Calculated properties

Compound & Case & Method & Remark & Result \\
\hline
clean ruthenium (10$\bar{1}$0) surface & MoCl5 adsorbed on a full inhibitor layer of (dimethylamino)trimethylsilane (bound by SiMe3(NMe2) → SiC5H14N* + ½ H2; 2.2 per nm²), less one molecule per cell,, 0.92 nm² cell, gas at 10 Pa & transition-state theory on r2SCAN+rVV10 & not checked against measurements; r2SCAN+rVV10's magnetism here may be an artefact; the inhibitors move aside, over an unknown barrier; with estimated vibrations & log₁₀ of the equilibrium fractional surface coverage of the undissociated molecule at 400 °C, reactions excluded 0.0 \\
α-cristobalite SiO$_2$(101) slab terminated with NH$_2$ at 4.9 groups/nm² & MoOCl4 adsorbed, 1.63 nm² cell, gas at 10 Pa & transition-state theory on r2SCAN+rVV10 & not checked against measurements; the slab has a lower form; the surface is metastable, as it has a lower form & log₁₀ of the equilibrium fractional surface coverage of the undissociated molecule at 250 °C, reactions excluded -2.3 \\
a-HfO$_2$ with a surface OH coverage of 6.7 per nm² & tetraisopropoxohafnium adsorbed on a full inhibitor layer of bis(dimethylamino)dimethylsilane (bound by SiMe2(NMe2)2 + H* → SiC4H12N* + C2H7N; 1.7 per nm²), 1.19 nm² cell, gas at 10 Pa & transition-state theory on HSE06-D3(BJ)//r2SCAN+rVV10 & not checked against measurements; crowded by its periodic images; one patch of a glass that a learned potential made; with estimated vibrations & log₁₀ of the equilibrium fractional surface coverage of the undissociated molecule at 250 °C, reactions excluded -5.8 \\
clean TiN(100) surface & bis(ethylcyclopentadienyl)ruthenium adsorbed on a full inhibitor layer of butylsilane (bound by SiH3(nBu) → SiC4H11* + ½ H2; 5.6 per nm²), less one molecule per cell,, 1.78 nm² cell, gas at 10 Pa & transition-state theory on r2SCAN+rVV10 & not checked against measurements; with estimated vibrations & log₁₀ of the equilibrium fractional surface coverage of the undissociated molecule at 250 °C, reactions excluded -9.2 \\
clean tungsten (110) surface & (tert-butylimido)tris(dimethylamido)tantalum adsorbed on a full inhibitor layer of aniline (bound by aniline → C6H6N* + ½ H2; 2.7 per nm²), 1.48 nm² cell, gas at 10 Pa & transition-state theory on optB88-vdW//r2SCAN+rVV10 & not checked against measurements; with estimated vibrations & log₁₀ of the equilibrium fractional surface coverage of the undissociated molecule at 250 °C, reactions excluded -5.4 \\
bare Mo(110) & dicarbonyl(cyclopentadienyl)cobalt adsorbed, 1.12 nm² cell, gas at 10 Pa & transition-state theory on r2SCAN+rVV10 & a structure isn't fully relaxed; the adsorbed molecule has a nearly broken bond & log₁₀ of the equilibrium fractional surface coverage of the undissociated molecule at 250 °C, reactions excluded 0.0 \\
wurtzite CoO(0001) with 5.7 bridging OH per nm² (a model of cobalt's native oxide), carrying the product of O-H* + Mo(NMe2)4 → O-Mo(NMe2)3* + HNMe2 & H2 adsorbed, 1.40 nm² cell, gas at 10 Pa & transition-state theory on optB88-vdW//r2SCAN+rVV10 & not checked against measurements; the precursor's own reaction is doubtful; the reference surface relaxed to a lower form; this method nearly closes the oxide's gap & log₁₀ of the equilibrium fractional surface coverage of the undissociated molecule at 250 °C, reactions excluded -7.9 \\